First-principles data

When the reaction Al(CH3CH(CH2)CH3)2(Cp)* → Al(CH3CH(CH2)CH3)2* + (Cp)* on Al-terminated Al3Ta(110) is calculated with r2SCAN+rVV10//rev-vdW-DF2 (remark: this method puts whole depositions too far uphill), the ΔEr (each adsorbed species calculated separately) is -0.60 eV.

We ran rev-vdW-DF2 on the elementary step BCl(ads) + H(ads) → HCl(ads) + B(ads) on Ru(0001) (remark: not checked against measurements) and found that its ΔEr (each adsorbed species calculated separately) is 1.65 eV.

We ran rev-vdW-DF2//r2SCAN+rVV10 on the reaction Ru(C6H6)(chd) → Ru(C6H6)* + chd (Ru(C6H6)(chd) = (benzene)(1,3-cyclohexadiene)ruthenium) at a full inhibitor layer of acetic acid (bound by AcOH + OH* → C2H3O2* + H2O; 3.4 per nm²), less one molecule per cell, on non-crystalline SiO2 with 4.1 surface OH groups per square nanometer (1.45 nm² cell) (remark: not checked against measurements; one patch of a glass that a learned potential made; the slab has a lower form) and found that its overall energy change of reaction from isolated reactants to isolated products is 1.53 eV.

When N2* → 2 N* on O-precovered Mo(110) (10.7 O/nm²) (1.12 nm² cell) is calculated with r2SCAN+rVV10//rev-vdW-DF2 (remark: not checked against measurements; the layer rearranges into a higher form than its reference, and a lower one may exist; the layer has a lower arrangement that the search missed), the ΔEr (each adsorbed species calculated separately) is -2.74 eV.

When the decomposition of the WBr adsorbate to W and Br adatoms on tungsten (110) is calculated with RPBE//rev-vdW-DF2 (remark: this method puts whole depositions too far uphill), the ΔEr (each adsorbed species calculated separately) is 0.14 eV.

We ran optB88-vdW//rev-vdW-DF2 on the reaction PF3* → PF2* + F* on Si-terminated tetragonal MoSi2(112) (remark: not checked against measurements) and found that its ΔEr (each adsorbed species calculated separately) is -1.32 eV.

When the reaction C2H2* → CHC* + H* on Cu(111) is calculated with RPBE//rev-vdW-DF2 (remark: not checked against measurements), the ΔEr (each adsorbed species calculated separately) is 0.69 eV.

When the reaction NH* → H* + N* on Rh(111) precovered with 4.0 C per nm² (1.01 nm² cell) is calculated with rev-vdW-DF2 (remark: not checked against measurements; the layer rearranges into a higher form than its reference, and a lower one may exist), the ΔEr (each adsorbed species calculated separately) is 0.34 eV.

When the reaction O-H* + SiMe3(NMe2) → O-SiMe3* + HNMe2 (SiMe3(NMe2) = (dimethylamino)trimethylsilane) on non-crystalline RuO2 skin on Ru(0001) carrying 3.8 OH groups per nm² (native oxide of ruthenium, modelled) (1.57 nm² cell) is calculated with r2SCAN+rVV10 (remark: not checked against measurements; one patch of a glass that a learned potential made; other bonds change too), the ΔEr for forming the adsorbed products from the non-interacting reactants is -2.49 eV, the overall energy change of reaction from isolated reactants to isolated products is -0.90 eV and the desorption energy of the gaseous by-product is 1.59 eV.

We ran HSE06-D3(BJ)//r2SCAN+rVV10 on the reaction MoCl5 → MoCl4* + Cl* at a full inhibitor layer of acetylacetone (enol) (bound by Hacac + OH* → C5H7O2* + H2O; 3.0 per nm²) on hydroxylated ZrO2(-111) in the monoclinic phase, with 4.5 bridging OH/nm² (1.33 nm² cell) (remark: not checked against measurements) and found that its ΔEr for forming the adsorbed products from the non-interacting reactants is -0.37 eV.

When the etch step (*Si)2(*SiF)GeF + F2(g) → (*Si)(*SiF)GeF2 + *SiF (F2 breaking the Ge-Si back bond; Ge in place of the reacting Si atom) on F-terminated Si(100)-(2×1), one F per dimer atom (1.18 nm² cell) is calculated with RPBE//r2SCAN+rVV10 (remark: not checked against measurements), the energy change from the separated reactants to the product is -5.38 eV.

When CHNH2_ads → CHNH_ads + H_ads on silicon-terminated NbSi2(10-12) is calculated with RPBE//rev-vdW-DF2 (remark: not checked against measurements; the surface itself rearranges), the ΔEr (each adsorbed species calculated separately) is -0.35 eV.

When the reaction acac* + HI* → Hacac* + I* on Ir(111) (Hacac: acetylacetone (enol), acac: acetylacetonate) is calculated with rev-vdW-DF2 (remark: not checked against measurements), the ΔEr (each adsorbed species calculated separately) is -1.68 eV.

We ran r2SCAN+rVV10//rev-vdW-DF2 on the reaction CH3NCH* → CH3N* + CH* on Co(0001) (remark: not checked against measurements) and found that its ΔEr (each adsorbed species calculated separately) is -0.02 eV.

When the reaction NH2* + OctPO3H2 → C8H18O3P* + NH3 (OctPO3H2 = octylphosphonic acid) on a-Si3N4 with 4.3 NH2/nm² and 4.3 NH/nm² (2.33 nm² cell) is calculated with HSE06-D3(BJ)//r2SCAN+rVV10 (remark: not checked against measurements; its edge-sharing tetrahedra may be unusually reactive; one patch of a glass that a learned potential made; the slab has a lower form), the ΔE_rxn (separated reactants → separated products, surface annealed) is -1.56 eV.

When the reaction SiH2(g) + H* → SiH3* (insertion in a surface bond) at a surface Si atom on H-covered Si(001)-2×1, with one Ge atom just under the site (2.36 nm² cell) is calculated with ωB97M-V//r2SCAN+rVV10 with a CCSD(T) cluster correction (remark: not checked against measurements; a structure isn't fully relaxed), the energy change on going from the separated reactants to the product is -2.74 eV.

We ran r2SCAN on r2SCAN+rVV10 geometries on the reaction Si-O + HF → Si-F + H-O of one molecule with one Si-O bond in organosilicate glass (SiCOH) with CH3/Si = 1/3 (Si30C10O55H30 model) (at one 1.63 Å bond picked for a low product, with the attacked Si bonded to 3 O and 1 C, and the leaving O to 2 Si at an angle of 151° to the bond) (remark: the same calculation in r2SCAN+rVV10 missed its lab check on reaction energies; the glass is a bond-switching model) and found that its ΔrE relative to the infinitely separated molecule and glass, negative if exoergic is -0.92 eV.